Computed values

formula & symmetry & theory & remark & energy of mixing ΔE_mix (reference states: Ir₂ZnAl and Ir₂ZnGa, both in space group P4/mmm) [meV/atom] \\
\hline
Ir₆Zn₃Al₂Ga & #65 & optB88-vdW & doubtful: it includes the strain energy of another functional's geometry & 1.893 \\